Calculated properties

Task: estimate the r2SCAN meta-GGA result for Be3B13N15 (space group R3m).
Answer: density ρ 3.18 g/cm^3, decomposition energy ΔE_d (compound minus competing phases) 170 meV atom⁻¹ and cohesive energy 6.46 eV per atom

Q: What does r2SCAN meta-GGA give for the (0001) surface plane of Hf6N (hafnium nitride) (space group R-3, #148)?
A: The specific surface energy is 2.2 J m⁻².

Q: What does r2SCAN meta-GGA give for Rb2Ti30Mo6N39 (rubidium titanium molybdenum nitride) (space group P-31m, #162)?
A: The net magnetic moment μ is 0.0 μB/atom.

Q: What does r²SCAN+rVV10 give for the (101) surface plane of SrPbMo2O8 (strontium lead molybdenum oxide) (space group I-4, #82)?
A: The specific surface energy is 0.6 J m⁻².